According to r2SCAN with spin–orbit coupling + Boltzmann transport with a constant relaxation time, Hf5GaSn3 (P63/mcm) (r2SCAN-optimized geometry) (remark: the same calculation in r2SCAN missed its lab check on Hall coefficients for a constant mean free path; so anisotropic that a polycrystal's value can lie far from the mean) has an ordinary low-field Hall coefficient RH for B ∥ a at 295 K (negative for electrons) of 1.45 ×10⁻¹⁰ m³/C, a weak-field ordinary Hall constant at 295 K for a c-axis field (positive if hole-like) of 1.95 ×10⁻¹⁰ m³/C and a directionally averaged low-field Hall coefficient R0 at T = 295 K of 1.62 ×10⁻¹⁰ m³/C.

At the HSE06 + Boltzmann transport with a constant mean free path level, Lu2NiSn6 (Cmmm) (r2SCAN-relaxed structure, a < c < b) (remark: the same calculation in r2SCAN missed its lab check; a component's sign depends on the scattering that is assumed; so anisotropic that a polycrystal's value can lie far from the mean) shows an ordinary low-field Hall coefficient RH for B ∥ a at 295 K (negative for electrons) of 5.19 ×10⁻¹⁰ m³/C, an ordinary Hall coefficient for B ∥ b and ωcτ ≪ 1 at 295 K (RH < 0 for electrons) of 1.81 ×10⁻¹⁰ m³/C, a weak-field ordinary Hall constant at 295 K for a c-axis field (positive if hole-like) of 3.58 ×10⁻¹⁰ m³/C and a directionally averaged low-field Hall coefficient R0 at T = 295 K of 3.53 ×10⁻¹⁰ m³/C.

At the LAK + Boltzmann transport with a constant mean free path level, C14 LaOs2 (r2SCAN-optimized geometry) (remark: the same calculation in r2SCAN missed its lab check; a component's sign depends on the scattering that is assumed) shows an ordinary low-field Hall coefficient RH for B ∥ a at 295 K (negative for electrons) of 0.131 ×10⁻¹⁰ m³/C, a weak-field ordinary Hall constant at 295 K for a c-axis field (positive if hole-like) of -1.36 ×10⁻¹⁰ m³/C and a directionally averaged low-field Hall coefficient R0 at T = 295 K of -0.367 ×10⁻¹⁰ m³/C.

At the PBEsol + Boltzmann transport with a constant mean free path level, YGa2 (P6/mmm) (r2SCAN-optimized geometry) (remark: the same calculation in r2SCAN missed its lab check; the lattice has imaginary phonons at 295 K in one or more functionals) shows an ordinary low-field Hall coefficient RH for B ∥ a at 295 K (negative for electrons) of 0.959 ×10⁻¹⁰ m³/C, a weak-field ordinary Hall constant at 295 K for a c-axis field (positive if hole-like) of 1.74 ×10⁻¹⁰ m³/C and a directionally averaged low-field Hall coefficient R0 at T = 295 K of 1.22 ×10⁻¹⁰ m³/C.

At the HSE06 + Boltzmann transport with a constant mean free path level, Ba2Pd (Pnma) (relaxed using the r2SCAN functional, b the shortest axis and c the longest) (remark: the same calculation in r2SCAN missed its lab check; so anisotropic that a polycrystal's value can lie far from the mean) shows an ordinary low-field Hall coefficient RH for B ∥ a at 295 K (negative for electrons) of 10.9 ×10⁻¹⁰ m³/C, an ordinary Hall coefficient for B ∥ b and ωcτ ≪ 1 at 295 K (RH < 0 for electrons) of 10.7 ×10⁻¹⁰ m³/C, a weak-field ordinary Hall constant at 295 K for a c-axis field (positive if hole-like) of 3.18 ×10⁻¹⁰ m³/C and a directionally averaged low-field Hall coefficient R0 at T = 295 K of 8.26 ×10⁻¹⁰ m³/C.

At the r2SCAN + Boltzmann transport with a constant relaxation time level, BaCd11 (I41/amd) (r2SCAN structure) (remark: this method missed its lab check on Hall coefficients for a constant mean free path; the mean Hall coefficient's sign depends on the scattering that is assumed) shows an ordinary low-field Hall coefficient RH for B ∥ a at 295 K (negative for electrons) of -1.96 ×10⁻¹⁰ m³/C, a weak-field ordinary Hall constant at 295 K for a c-axis field (positive if hole-like) of -3.97 ×10⁻¹⁰ m³/C and a directionally averaged low-field Hall coefficient R0 at T = 295 K of -2.63 ×10⁻¹⁰ m³/C.

According to LAK + Boltzmann transport with a constant mean free path, SrAl2H2 (P-3m1) (r2SCAN-optimized geometry) (remark: the same calculation in r2SCAN missed its lab check; its Fermi surface is small, so slight doping could change this greatly; the mean Hall coefficient's sign depends on the scattering that is assumed) has an ordinary low-field Hall coefficient RH for B ∥ a at 295 K (negative for electrons) of -145 ×10⁻¹⁰ m³/C, a weak-field ordinary Hall constant at 295 K for a c-axis field (positive if hole-like) of 61.2 ×10⁻¹⁰ m³/C and a directionally averaged low-field Hall coefficient R0 at T = 295 K of -76.3 ×10⁻¹⁰ m³/C.

According to r2SCAN + Boltzmann transport with electron-phonon scattering, antiperovskite Ni3InN (remark: this method missed its lab check on Hall coefficients for a constant mean free path) has a weak-field ordinary Hall coefficient at 295 K of 9.03 ×10⁻¹⁰ m³/C and a lattice-scattering-limited Hall mobility at 295 K of 36 cm²/Vs.

According to r2SCAN with spin–orbit coupling + Boltzmann transport with a constant relaxation time, LaAlSi2 (P-3m1) (r2SCAN-optimized geometry) (remark: the same calculation in r2SCAN missed its lab check on Hall coefficients for a constant mean free path; so anisotropic that a polycrystal's value can lie far from the mean) has an ordinary low-field Hall coefficient RH for B ∥ a at 295 K (negative for electrons) of -1.20 ×10⁻¹⁰ m³/C, a weak-field ordinary Hall constant at 295 K for a c-axis field (positive if hole-like) of -5.86 ×10⁻¹⁰ m³/C and a directionally averaged low-field Hall coefficient R0 at T = 295 K of -2.75 ×10⁻¹⁰ m³/C.

According to HSE06 + Boltzmann transport with a constant relaxation time, TlBi2 (P6/mmm) (r2SCAN-optimized geometry) (remark: the same calculation in r2SCAN missed its lab check on Hall coefficients for a constant mean free path; without dispersion, so weakly bound layers or chains may lie too far apart; the lattice has imaginary phonons at 295 K in one or more functionals; a component's sign depends on the scattering that is assumed) has an ordinary low-field Hall coefficient RH for B ∥ a at 295 K (negative for electrons) of 0.127 ×10⁻¹⁰ m³/C, a weak-field ordinary Hall constant at 295 K for a c-axis field (positive if hole-like) of -2.26 ×10⁻¹⁰ m³/C and a directionally averaged low-field Hall coefficient R0 at T = 295 K of -0.668 ×10⁻¹⁰ m³/C.

According to LAK + Boltzmann transport with a constant mean free path, Mo2BC (Cmcm) (r²SCAN meta-GGA geometry, axes labelled b, a, c from longest to shortest) (remark: the same calculation in r2SCAN missed its lab check; the lattice has imaginary phonons at 295 K in one or more functionals; so anisotropic that a polycrystal's value can lie far from the mean) has an ordinary low-field Hall coefficient RH for B ∥ a at 295 K (negative for electrons) of -1.47 ×10⁻¹⁰ m³/C, an ordinary Hall coefficient for B ∥ b and ωcτ ≪ 1 at 295 K (RH < 0 for electrons) of -1.75 ×10⁻¹⁰ m³/C, a weak-field ordinary Hall constant at 295 K for a c-axis field (positive if hole-like) of -2.53 ×10⁻¹⁰ m³/C and a directionally averaged low-field Hall coefficient R0 at T = 295 K of -1.92 ×10⁻¹⁰ m³/C.

According to LAK + Boltzmann transport with a constant mean free path, NbSn2 (Fddd) (r2SCAN structure, axes a < b < c) (remark: the same calculation in r2SCAN missed its lab check; a component's sign depends on the scattering that is assumed) has an ordinary low-field Hall coefficient RH for B ∥ a at 295 K (negative for electrons) of -1.43 ×10⁻¹⁰ m³/C, an ordinary Hall coefficient for B ∥ b and ωcτ ≪ 1 at 295 K (RH < 0 for electrons) of 2.95 ×10⁻¹⁰ m³/C, a weak-field ordinary Hall constant at 295 K for a c-axis field (positive if hole-like) of -3.20 ×10⁻¹⁰ m³/C and a directionally averaged low-field Hall coefficient R0 at T = 295 K of -0.560 ×10⁻¹⁰ m³/C.

According to r2SCAN + Boltzmann transport with a constant relaxation time, Nb4B3C2 (Cmcm) (r²SCAN meta-GGA geometry, axes labelled b, a, c from longest to shortest) (remark: this method missed its lab check on Hall coefficients for a constant mean free path; so anisotropic that a polycrystal's value can lie far from the mean) has an ordinary low-field Hall coefficient RH for B ∥ a at 295 K (negative for electrons) of -2.89 ×10⁻¹⁰ m³/C, an ordinary Hall coefficient for B ∥ b and ωcτ ≪ 1 at 295 K (RH < 0 for electrons) of -6.05 ×10⁻¹⁰ m³/C, a weak-field ordinary Hall constant at 295 K for a c-axis field (positive if hole-like) of -2.34 ×10⁻¹⁰ m³/C and a directionally averaged low-field Hall coefficient R0 at T = 295 K of -3.76 ×10⁻¹⁰ m³/C.

At the PBEsol + Boltzmann transport with a constant relaxation time level, Rh8Zn5B4 (Cmmm) (r²SCAN meta-GGA geometry, axes labelled b, a, c from longest to shortest) (remark: the same calculation in r2SCAN missed its lab check on Hall coefficients for a constant mean free path; so anisotropic that a polycrystal's value can lie far from the mean) shows an ordinary low-field Hall coefficient RH for B ∥ a at 295 K (negative for electrons) of 3.88 ×10⁻¹⁰ m³/C, an ordinary Hall coefficient for B ∥ b and ωcτ ≪ 1 at 295 K (RH < 0 for electrons) of 0.821 ×10⁻¹⁰ m³/C, a weak-field ordinary Hall constant at 295 K for a c-axis field (positive if hole-like) of 0.307 ×10⁻¹⁰ m³/C and a directionally averaged low-field Hall coefficient R0 at T = 295 K of 1.67 ×10⁻¹⁰ m³/C.

According to PBEsol + Boltzmann transport with a constant mean free path, Hf2CuSb3 (P-4m2) (r2SCAN-optimized geometry) (remark: the same calculation in r2SCAN missed its lab check; a component's sign depends on the scattering that is assumed; so anisotropic that a polycrystal's value can lie far from the mean) has an ordinary low-field Hall coefficient RH for B ∥ a at 295 K (negative for electrons) of -1.19 ×10⁻¹⁰ m³/C, a weak-field ordinary Hall constant at 295 K for a c-axis field (positive if hole-like) of 2.07 ×10⁻¹⁰ m³/C and a directionally averaged low-field Hall coefficient R0 at T = 295 K of -0.104 ×10⁻¹⁰ m³/C.

According to r2SCAN with spin–orbit coupling + Boltzmann transport with a constant relaxation time, Pd5ZnSe (P4/mmm) (r2SCAN structure) (remark: the same calculation in r2SCAN missed its lab check on Hall coefficients for a constant mean free path; a component's sign depends on the scattering that is assumed) has an ordinary low-field Hall coefficient RH for B ∥ a at 295 K (negative for electrons) of 4.96 ×10⁻¹⁰ m³/C, a weak-field ordinary Hall constant at 295 K for a c-axis field (positive if hole-like) of 1.99 ×10⁻¹⁰ m³/C and a directionally averaged low-field Hall coefficient R0 at T = 295 K of 3.97 ×10⁻¹⁰ m³/C.